Relaxed structures from a DFT study of a neutral Pb atom on Si's site in clean Si(001)-2×1, strained by −1.5% in its plane

They can include metastable forms and reference structures, such as a clean host or a free molecule. Learned potentials proposed many of the starting structures, and made any amorphous part.

A slab (H32PbSi223), relaxed in r2SCAN+rVV10 with the first 64 atoms held:
256
Lattice="15.1441 0 0 0 15.1441 0 0 0 32.5" pbc="T T F"
H 1.122 1.893 6
H 2.664 1.893 6
H 4.908 1.893 6
H 6.45 1.893 6
H 8.694 1.893 6
H 10.236 1.893 6
H 12.48 1.893 6
H 14.022 1.893 6
H 1.122 5.679 6
H 2.664 5.679 6
H 4.908 5.679 6
H 6.45 5.679 6
H 8.694 5.679 6
H 10.236 5.679 6
H 12.48 5.679 6
H 14.022 5.679 6
H 1.122 9.465 6
H 2.664 9.465 6
H 4.908 9.465 6
H 6.45 9.465 6
H 8.694 9.465 6
H 10.236 9.465 6
H 12.48 9.465 6
H 14.022 9.465 6
H 1.122 13.251 6
H 2.664 13.251 6
H 4.908 13.251 6
H 6.45 13.251 6
H 8.694 13.251 6
H 10.236 13.251 6
H 12.48 13.251 6
H 14.022 13.251 6
Si 0 1.893 6.98
Si 3.786 1.893 6.98
Si 7.572 1.893 6.98
Si 11.358 1.893 6.98
Si 0 5.679 6.98
Si 3.786 5.679 6.98
Si 7.572 5.679 6.98
Si 11.358 5.679 6.98
Si 0 9.465 6.98
Si 3.786 9.465 6.98
Si 7.572 9.465 6.98
Si 11.358 9.465 6.98
Si 0 13.251 6.98
Si 3.786 13.251 6.98
Si 7.572 13.251 6.98
Si 11.358 13.251 6.98
Si 0 0 8.354
Si 3.786 0 8.354
Si 7.572 0 8.354
Si 11.358 0 8.354
Si 0 3.786 8.354
Si 3.786 3.786 8.354
Si 7.572 3.786 8.354
Si 11.358 3.786 8.354
Si 0 7.572 8.354
Si 3.786 7.572 8.354
Si 7.572 7.572 8.354
Si 11.358 7.572 8.354
Si 0 11.358 8.354
Si 3.786 11.358 8.354
Si 7.572 11.358 8.354
Si 11.358 11.358 8.354
Si 1.893 0 9.723
Si 5.679 0 9.729
Si 9.465 0 9.723
Si 13.251 0.002 9.728
Si 1.893 3.786 9.723
Si 5.679 3.786 9.729
Si 9.465 3.786 9.723
Si 13.251 3.786 9.73
Si 1.893 7.572 9.723
Si 5.679 7.572 9.729
Si 9.465 7.572 9.723
Si 13.251 7.572 9.73
Si 1.893 11.358 9.723
Si 5.679 11.358 9.729
Si 9.465 11.358 9.723
Si 13.251 11.356 9.728
Si 1.893 1.893 11.093
Si 5.679 1.894 11.106
Si 9.465 1.893 11.093
Si 13.251 1.894 11.107
Si 1.893 5.679 11.094
Si 5.679 5.679 11.106
Si 9.465 5.679 11.094
Si 13.251 5.679 11.106
Si 1.893 9.465 11.093
Si 5.679 9.465 11.106
Si 9.465 9.465 11.093
Si 13.251 9.464 11.107
Si 1.893 13.251 11.094
Si 5.679 13.251 11.104
Si 9.465 13.251 11.094
Si 13.251 13.251 11.099
Si 0.008 1.894 12.475
Si 3.779 1.894 12.473
Si 7.579 1.893 12.473
Si 11.35 1.894 12.474
Si 0.007 5.679 12.474
Si 3.779 5.679 12.474
Si 7.579 5.679 12.474
Si 11.351 5.679 12.474
Si 0.008 9.464 12.474
Si 3.779 9.465 12.473
Si 7.579 9.465 12.473
Si 11.35 9.465 12.475
Si 0.003 13.251 12.469
Si 3.78 13.251 12.473
Si 7.578 13.251 12.473
Si 11.355 13.251 12.469
Si 3.779 0.001 13.847
Si 7.587 0 13.847
Si 0.009 3.787 13.85
Si 3.77 3.786 13.848
Si 7.58 3.786 13.848
Si 11.341 3.787 13.849
Si 0.017 7.571 13.849
Si 3.778 7.573 13.848
Si 7.588 7.572 13.848
Si 11.349 7.571 13.85
Si 0.004 11.36 13.844
Si 3.771 11.358 13.847
Si 7.579 11.358 13.847
Si 11.345 11.36 13.845
Si 0.013 15.142 13.845
Si 11.354 15.142 13.844
Si 5.684 0.001 15.2
Si 13.256 0.004 15.2
Si 1.889 3.787 15.249
Si 5.674 3.785 15.198
Si 9.459 3.786 15.248
Si 13.246 3.787 15.199
Si 1.899 7.572 15.248
Si 5.684 7.573 15.198
Si 9.469 7.571 15.249
Si 13.256 7.571 15.199
Si 1.885 11.365 15.239
Si 5.674 11.357 15.2
Si 9.462 11.363 15.24
Si 13.246 11.354 15.2
Si 1.896 15.14 15.24
Si 9.473 15.137 15.239
Si 1.887 1.886 16.622
Si 5.679 1.894 16.566
Si 9.474 1.883 16.62
Si 13.252 1.898 16.569
Si 1.897 5.68 16.636
Si 5.679 5.679 16.562
Si 9.461 5.678 16.636
Si 13.251 5.679 16.565
Si 1.884 9.475 16.62
Si 5.679 9.464 16.565
Si 9.472 9.473 16.622
Si 13.25 9.46 16.569
Si 1.9 13.252 16.631
Si 5.679 13.251 16.565
Si 9.458 13.25 16.631
Si 13.251 13.251 16.557
Si 3.809 1.885 17.961
Si 7.551 1.878 17.958
Si 11.391 1.897 17.976
Si 15.113 1.897 17.976
Si 3.828 5.68 17.978
Si 7.53 5.678 17.978
Si 11.392 5.678 17.972
Si 15.111 5.68 17.972
Si 3.807 9.48 17.958
Si 7.549 9.473 17.961
Si 11.39 9.461 17.976
Si 15.111 9.461 17.976
Si 11.39 13.247 17.96
Si 3.827 13.252 17.98
Si 7.531 13.251 17.98
Si 15.113 13.254 17.96
Si 3.848 3.772 19.336
Si 7.562 3.766 19.328
Si 3.796 7.593 19.328
Si 7.51 7.586 19.336
Si 11.431 11.361 19.34
Si 15.114 11.365 19.334
Si 11.388 15.137 19.334
Si 15.071 15.141 19.34
Si 3.826 0.003 19.354
Si 7.488 0 19.357
Si 11.432 3.793 19.355
Si 15.122 3.793 19.353
Si 11.38 7.565 19.353
Si 15.07 7.566 19.356
Si 3.871 11.358 19.357
Si 7.533 11.355 19.354
Si 1.87 0.006 20.608
Si 1.924 3.807 20.634
Si 9.491 3.792 20.632
Si 1.868 7.566 20.632
Si 9.434 7.551 20.634
Si 1.917 11.366 20.604
Si 9.488 11.352 20.608
Si 9.441 15.136 20.604
Si 5.714 3.648 20.752
Si 13.284 3.788 20.825
Si 13.218 7.57 20.825
Si 5.644 7.71 20.751
Si 13.281 11.371 20.807
Si 13.221 15.131 20.807
Si 5.71 11.369 20.856
Si 5.648 15.133 20.856
Si 1.893 1.9 21.959
Si 9.479 1.883 21.953
Si 1.865 5.689 22.02
Si 9.493 5.67 22.021
Si 1.88 9.476 21.953
Si 9.464 9.458 21.96
Si 9.464 13.245 21.96
Si 1.894 13.257 21.96
Si 13.256 1.876 22.209
Si 13.251 5.679 22.245
Si 13.247 9.482 22.209
Si 13.251 13.251 22.236
Si 5.682 1.87 22.278
Si 5.677 9.488 22.278
Si 5.679 13.251 22.261
Pb 5.679 5.679 22.385
Si 0.086 1.782 23.481
Si 7.711 1.826 23.518
Si 3.663 1.999 23.533
Si 11.286 1.977 23.489
Si 11.304 5.547 23.541
Si 0.055 5.811 23.541
Si 0.073 9.381 23.489
Si 7.695 9.359 23.533
Si 3.648 9.532 23.519
Si 11.272 9.576 23.481
Si 3.683 13.117 23.522
Si 11.262 13.124 23.507
Si 0.096 13.377 23.507
Si 7.675 13.385 23.523
Si 3.482 5.522 23.75
Si 7.875 5.837 23.752
Si 0.98 11.371 24.25
Si 8.576 11.38 24.247
Si 2.781 15.122 24.246
Si 10.378 15.13 24.248
Si 0.91 3.783 24.295
Si 10.449 7.575 24.296
Si 8.692 3.777 24.357
Si 2.667 7.582 24.362
Si 0.569 0.015 25
Si 8.17 0.026 25.01
Si 10.917 3.733 25.031
Si 0.44 7.625 25.031
Si 3.189 11.332 25.01
Si 10.789 11.343 25
Si 3.078 3.678 25.144
Si 8.281 7.682 25.145

A slab (H32PbSi223), relaxed in r2SCAN+rVV10 with the first 64 atoms held:
256
Lattice="15.1441 0 0 0 15.1441 0 0 0 32.5" pbc="T T F"
H 1.122 1.893 6
H 2.664 1.893 6
H 4.908 1.893 6
H 6.45 1.893 6
H 8.694 1.893 6
H 10.236 1.893 6
H 12.48 1.893 6
H 14.022 1.893 6
H 1.122 5.679 6
H 2.664 5.679 6
H 4.908 5.679 6
H 6.45 5.679 6
H 8.694 5.679 6
H 10.236 5.679 6
H 12.48 5.679 6
H 14.022 5.679 6
H 1.122 9.465 6
H 2.664 9.465 6
H 4.908 9.465 6
H 6.45 9.465 6
H 8.694 9.465 6
H 10.236 9.465 6
H 12.48 9.465 6
H 14.022 9.465 6
H 1.122 13.251 6
H 2.664 13.251 6
H 4.908 13.251 6
H 6.45 13.251 6
H 8.694 13.251 6
H 10.236 13.251 6
H 12.48 13.251 6
H 14.022 13.251 6
Si 0 1.893 6.98
Si 3.786 1.893 6.98
Si 7.572 1.893 6.98
Si 11.358 1.893 6.98
Si 0 5.679 6.98
Si 3.786 5.679 6.98
Si 7.572 5.679 6.98
Si 11.358 5.679 6.98
Si 0 9.465 6.98
Si 3.786 9.465 6.98
Si 7.572 9.465 6.98
Si 11.358 9.465 6.98
Si 0 13.251 6.98
Si 3.786 13.251 6.98
Si 7.572 13.251 6.98
Si 11.358 13.251 6.98
Si 0 0 8.354
Si 3.786 0 8.354
Si 7.572 0 8.354
Si 11.358 0 8.354
Si 0 3.786 8.354
Si 3.786 3.786 8.354
Si 7.572 3.786 8.354
Si 11.358 3.786 8.354
Si 0 7.572 8.354
Si 3.786 7.572 8.354
Si 7.572 7.572 8.354
Si 11.358 7.572 8.354
Si 0 11.358 8.354
Si 3.786 11.358 8.354
Si 7.572 11.358 8.354
Si 11.358 11.358 8.354
Si 1.893 0.002 9.721
Si 5.679 0 9.731
Si 9.465 0 9.722
Si 13.251 0 9.73
Si 1.893 3.787 9.721
Si 5.679 3.786 9.73
Si 9.465 3.786 9.722
Si 13.251 3.786 9.73
Si 1.893 7.572 9.721
Si 5.679 7.572 9.73
Si 9.465 7.572 9.722
Si 13.251 7.572 9.73
Si 1.892 11.356 9.721
Si 5.679 11.358 9.73
Si 9.465 11.358 9.722
Si 13.251 11.358 9.731
Si 1.893 1.895 11.092
Si 5.678 1.893 11.107
Si 9.465 1.893 11.093
Si 13.252 1.893 11.107
Si 1.893 5.679 11.092
Si 5.679 5.679 11.108
Si 9.465 5.679 11.093
Si 13.252 5.679 11.108
Si 1.893 9.463 11.092
Si 5.679 9.465 11.107
Si 9.465 9.465 11.093
Si 13.252 9.465 11.107
Si 1.893 13.251 11.085
Si 5.678 13.251 11.108
Si 9.465 13.251 11.091
Si 13.252 13.251 11.108
Si 0.01 1.894 12.473
Si 3.777 1.895 12.474
Si 7.58 1.892 12.474
Si 11.35 1.894 12.474
Si 0.01 5.679 12.474
Si 3.776 5.68 12.474
Si 7.581 5.679 12.474
Si 11.35 5.679 12.474
Si 0.009 9.463 12.474
Si 3.776 9.464 12.473
Si 7.58 9.464 12.474
Si 11.351 9.466 12.474
Si 3.772 13.25 12.47
Si 0.014 13.252 12.47
Si 7.581 13.25 12.473
Si 11.349 13.252 12.473
Si 0.014 0.001 13.845
Si 7.581 -0.001 13.848
Si 11.34 0.001 13.848
Si 0.019 3.786 13.849
Si 3.774 3.788 13.85
Si 7.589 3.785 13.848
Si 11.349 3.787 13.849
Si 0.012 7.57 13.85
Si 3.767 7.572 13.849
Si 7.581 7.571 13.849
Si 11.342 7.573 13.848
Si 0.026 11.36 13.843
Si 3.771 11.357 13.845
Si 7.591 11.357 13.848
Si 11.35 11.359 13.848
Si 3.76 15.142 13.843
Si 13.251 0 15.187
Si 5.682 3.786 15.195
Si 9.469 3.784 15.25
Si 13.257 3.787 15.196
Si 5.673 7.571 15.196
Si 9.461 7.574 15.25
Si 13.248 7.572 15.195
Si 5.679 11.358 15.187
Si 13.265 11.368 15.184
Si 5.665 15.134 15.184
Si 1.887 0.004 15.256
Si 9.459 0.001 15.25
Si 1.897 3.786 15.255
Si 1.889 7.572 15.255
Si 1.899 11.354 15.256
Si 9.471 11.357 15.25
Si 5.661 1.881 16.542
Si 13.269 9.477 16.543
Si 1.888 1.898 16.647
Si 9.461 1.894 16.639
Si 13.255 1.889 16.552
Si 1.893 5.679 16.641
Si 5.678 5.678 16.562
Si 9.465 5.679 16.632
Si 13.252 5.68 16.562
Si 1.897 9.46 16.647
Si 5.675 9.469 16.552
Si 9.47 9.464 16.639
Si 5.673 13.246 16.554
Si 1.893 13.251 16.636
Si 9.465 13.251 16.634
Si 13.257 13.256 16.554
Si 3.825 1.889 17.979
Si 7.509 1.875 17.951
Si 11.404 1.886 17.965
Si 15.096 1.903 17.982
Si 3.826 5.673 17.978
Si 7.536 5.679 17.97
Si 11.394 5.679 17.971
Si 15.104 5.686 17.979
Si 3.834 9.455 17.981
Si 7.526 9.472 17.964
Si 11.421 9.483 17.952
Si 15.104 9.469 17.98
Si 3.823 13.246 17.973
Si 7.527 13.243 17.962
Si 11.403 13.259 17.962
Si 15.107 13.256 17.973
Si 15.104 0.005 19.349
Si 7.439 3.769 19.317
Si 11.401 3.78 19.339
Si 7.529 7.578 19.338
Si 11.491 7.589 19.318
Si 3.826 11.353 19.348
Si 7.496 11.359 19.35
Si 11.408 11.37 19.336
Si 7.523 15.132 19.336
Si 11.434 -0.001 19.35
Si 3.82 3.783 19.359
Si 15.043 3.8 19.361
Si 3.887 7.558 19.36
Si 15.109 7.575 19.36
Si 15.064 11.365 19.351
Si 3.866 15.137 19.351
Si 9.403 3.602 20.494
Si 9.527 7.755 20.495
Si 1.916 0.002 20.605
Si 1.856 3.781 20.603
Si 1.929 7.578 20.603
Si 1.87 11.357 20.605
Si 9.457 11.396 20.592
Si 9.473 15.105 20.593
Si 13.276 0.007 20.836
Si 5.654 11.351 20.834
Si 13.223 11.37 20.837
Si 5.707 15.133 20.835
Si 5.645 3.783 20.862
Si 13.204 3.804 20.864
Si 5.726 7.554 20.863
Si 13.285 7.576 20.863
Si 9.446 1.823 21.942
Si 1.893 5.679 21.94
Si 9.483 9.535 21.942
Si 1.886 1.892 21.963
Pb 9.464 5.678 22.042
Si 1.9 9.466 21.963
Si 1.893 13.252 21.954
Si 9.465 13.25 21.973
Si 5.686 9.458 22.249
Si 5.678 1.877 22.253
Si 13.243 1.9 22.251
Si 5.67 5.667 22.308
Si 13.259 5.691 22.31
Si 13.251 9.482 22.255
Si 5.684 13.24 22.253
Si 13.246 13.263 22.255
Si 3.681 1.775 23.515
Si 11.223 1.86 23.464
Si 0.093 2.009 23.518
Si 7.676 1.964 23.509
Si 0.134 5.568 23.506
Si 3.652 5.789 23.506
Si 3.694 9.348 23.517
Si 11.252 9.397 23.509
Si 7.705 9.499 23.463
Si 0.105 9.582 23.516
Si 0.103 13.143 23.508
Si 7.671 13.085 23.527
Si 3.684 13.36 23.506
Si 11.257 13.419 23.528
Si 7.455 5.519 23.866
Si 11.474 5.839 23.867
Si 10.362 11.406 24.244
Si 8.559 15.099 24.247
Si 0.993 0.004 24.252
Si 2.785 3.778 24.259
Si 10.415 3.872 24.336
Si 8.509 7.487 24.338
Si 1.002 7.58 24.258
Si 2.798 11.354 24.252
Si 10.766 0.076 24.993
Si 0.577 3.788 25.014
Si 3.21 7.569 25.014
Si 8.157 11.284 24.994
Si 0.588 11.364 25.009
Si 3.204 15.138 25.009
Si 8.175 3.658 25.122
Si 10.749 7.702 25.119

A slab (H32PbSi223), relaxed in r2SCAN+rVV10 with the first 64 atoms held:
256
Lattice="15.1441 0 0 0 15.1441 0 0 0 32.5" pbc="T T F"
H 1.122 1.893 6
H 2.664 1.893 6
H 4.908 1.893 6
H 6.45 1.893 6
H 8.694 1.893 6
H 10.236 1.893 6
H 12.48 1.893 6
H 14.022 1.893 6
H 1.122 5.679 6
H 2.664 5.679 6
H 4.908 5.679 6
H 6.45 5.679 6
H 8.694 5.679 6
H 10.236 5.679 6
H 12.48 5.679 6
H 14.022 5.679 6
H 1.122 9.465 6
H 2.664 9.465 6
H 4.908 9.465 6
H 6.45 9.465 6
H 8.694 9.465 6
H 10.236 9.465 6
H 12.48 9.465 6
H 14.022 9.465 6
H 1.122 13.251 6
H 2.664 13.251 6
H 4.908 13.251 6
H 6.45 13.251 6
H 8.694 13.251 6
H 10.236 13.251 6
H 12.48 13.251 6
H 14.022 13.251 6
Si 0 1.893 6.98
Si 3.786 1.893 6.98
Si 7.572 1.893 6.98
Si 11.358 1.893 6.98
Si 0 5.679 6.98
Si 3.786 5.679 6.98
Si 7.572 5.679 6.98
Si 11.358 5.679 6.98
Si 0 9.465 6.98
Si 3.786 9.465 6.98
Si 7.572 9.465 6.98
Si 11.358 9.465 6.98
Si 0 13.251 6.98
Si 3.786 13.251 6.98
Si 7.572 13.251 6.98
Si 11.358 13.251 6.98
Si 0 0 8.354
Si 3.786 0 8.354
Si 7.572 0 8.354
Si 11.358 0 8.354
Si 0 3.786 8.354
Si 3.786 3.786 8.354
Si 7.572 3.786 8.354
Si 11.358 3.786 8.354
Si 0 7.572 8.354
Si 3.786 7.572 8.354
Si 7.572 7.572 8.354
Si 11.358 7.572 8.354
Si 0 11.358 8.354
Si 3.786 11.358 8.354
Si 7.572 11.358 8.354
Si 11.358 11.358 8.354
Si 1.893 0.002 9.721
Si 5.679 0 9.73
Si 9.465 0 9.722
Si 13.251 0 9.73
Si 1.893 3.787 9.721
Si 5.679 3.786 9.73
Si 9.465 3.786 9.722
Si 13.251 3.786 9.73
Si 1.893 7.571 9.721
Si 5.679 7.572 9.73
Si 9.465 7.572 9.722
Si 13.251 7.572 9.73
Si 1.893 11.356 9.721
Si 5.679 11.358 9.73
Si 9.465 11.358 9.722
Si 13.251 11.358 9.73
Si 1.893 1.895 11.091
Si 5.679 1.893 11.107
Si 9.465 1.893 11.093
Si 13.252 1.893 11.107
Si 1.893 5.679 11.092
Si 5.679 5.679 11.108
Si 9.465 5.679 11.093
Si 13.252 5.679 11.108
Si 1.893 9.463 11.091
Si 5.678 9.465 11.107
Si 9.465 9.465 11.093
Si 13.252 9.465 11.107
Si 1.893 13.251 11.085
Si 5.678 13.251 11.108
Si 9.465 13.251 11.091
Si 13.252 13.251 11.108
Si 0.009 1.894 12.474
Si 3.776 1.895 12.473
Si 7.58 1.893 12.474
Si 11.35 1.893 12.474
Si 0.01 5.679 12.474
Si 3.776 5.679 12.474
Si 7.58 5.679 12.474
Si 11.35 5.679 12.474
Si 0.01 9.463 12.473
Si 3.777 9.464 12.474
Si 7.58 9.465 12.474
Si 11.35 9.465 12.474
Si 0.014 13.249 12.47
Si 3.772 13.253 12.47
Si 7.581 13.251 12.473
Si 11.349 13.251 12.473
Si 3.772 0.001 13.845
Si 7.591 0 13.848
Si 11.35 0 13.848
Si 0.011 3.787 13.85
Si 3.767 3.787 13.849
Si 7.581 3.786 13.849
Si 11.342 3.786 13.848
Si 0.019 7.571 13.849
Si 3.774 7.571 13.85
Si 7.589 7.572 13.848
Si 11.349 7.572 13.849
Si 0.014 11.357 13.845
Si 3.76 11.361 13.843
Si 7.58 11.358 13.848
Si 11.339 11.358 13.848
Si 0.026 15.142 13.843
Si 5.679 0 15.187
Si 5.673 3.787 15.196
Si 9.461 3.784 15.25
Si 13.248 3.785 15.195
Si 5.683 7.573 15.195
Si 9.469 7.574 15.25
Si 13.257 7.571 15.196
Si 5.665 11.368 15.184
Si 13.251 11.358 15.187
Si 13.265 15.134 15.184
Si 1.899 0.004 15.256
Si 9.471 0.001 15.25
Si 1.889 3.786 15.255
Si 1.897 7.572 15.255
Si 1.887 11.354 15.256
Si 9.459 11.357 15.25
Si 13.269 1.881 16.542
Si 5.662 9.477 16.542
Si 1.897 1.898 16.647
Si 5.675 1.889 16.552
Si 9.469 1.894 16.639
Si 1.893 5.679 16.641
Si 5.678 5.68 16.562
Si 9.465 5.679 16.632
Si 13.252 5.678 16.562
Si 1.889 9.46 16.647
Si 9.461 9.464 16.639
Si 13.255 9.469 16.552
Si 13.258 13.246 16.554
Si 1.893 13.251 16.636
Si 5.673 13.256 16.554
Si 9.465 13.251 16.634
Si 3.834 1.903 17.981
Si 7.526 1.887 17.964
Si 11.421 1.874 17.951
Si 15.104 1.89 17.979
Si 3.826 5.685 17.979
Si 7.536 5.68 17.971
Si 11.394 5.678 17.971
Si 15.104 5.673 17.979
Si 3.826 9.468 17.979
Si 7.509 9.484 17.951
Si 11.404 9.471 17.964
Si 15.096 9.456 17.981
Si 11.403 13.242 17.962
Si 15.107 13.247 17.973
Si 3.823 13.256 17.973
Si 7.527 13.26 17.962
Si 3.826 0.005 19.349
Si 7.496 0 19.35
Si 7.529 3.78 19.339
Si 11.491 3.768 19.318
Si 7.439 7.59 19.318
Si 11.401 7.578 19.339
Si 7.523 11.371 19.336
Si 11.434 11.358 19.35
Si 15.104 11.353 19.349
Si 11.407 15.131 19.336
Si 3.887 3.799 19.36
Si 15.109 3.783 19.359
Si 3.821 7.575 19.359
Si 15.043 7.559 19.36
Si 3.866 11.365 19.351
Si 15.064 15.138 19.351
Si 9.527 3.602 20.495
Si 9.403 7.755 20.495
Si 1.87 0.002 20.606
Si 1.929 3.781 20.602
Si 1.857 7.578 20.603
Si 1.916 11.357 20.606
Si 9.473 11.396 20.592
Si 9.457 15.106 20.592
Si 5.654 0.007 20.835
Si 5.707 11.37 20.836
Si 13.276 11.351 20.835
Si 13.223 15.132 20.836
Si 5.726 3.804 20.864
Si 13.285 3.783 20.863
Si 5.645 7.575 20.862
Si 13.204 7.554 20.864
Si 9.483 1.822 21.942
Si 1.893 5.679 21.938
Si 9.447 9.535 21.942
Si 1.9 1.893 21.963
Pb 9.464 5.678 22.042
Si 1.886 9.466 21.963
Si 1.893 13.252 21.954
Si 9.465 13.251 21.972
Si 5.686 1.9 22.25
Si 13.252 1.877 22.255
Si 5.67 5.691 22.308
Si 13.26 5.667 22.309
Si 5.678 9.482 22.255
Si 13.243 9.458 22.25
Si 13.246 13.239 22.253
Si 5.684 13.263 22.254
Si 0.105 1.774 23.516
Si 7.705 1.857 23.463
Si 3.694 2.012 23.518
Si 11.254 1.965 23.51
Si 3.651 5.57 23.505
Si 0.135 5.788 23.505
Si 0.092 9.346 23.518
Si 7.676 9.393 23.509
Si 11.225 9.501 23.464
Si 3.681 9.584 23.516
Si 3.683 13.145 23.507
Si 11.258 13.086 23.527
Si 0.103 13.357 23.507
Si 7.672 13.416 23.527
Si 11.475 5.521 23.867
Si 7.454 5.839 23.867
Si 8.564 11.402 24.244
Si 10.367 15.1 24.246
Si 2.797 0.006 24.253
Si 1.004 3.776 24.257
Si 8.509 3.87 24.336
Si 10.417 7.488 24.335
Si 2.783 7.582 24.258
Si 0.989 11.352 24.253
Si 8.161 0.073 24.993
Si 3.211 3.791 25.015
Si 0.575 7.567 25.015
Si 10.77 11.285 24.994
Si 3.2 11.366 25.009
Si 0.585 15.136 25.009
Si 10.749 3.658 25.119
Si 8.178 7.701 25.121
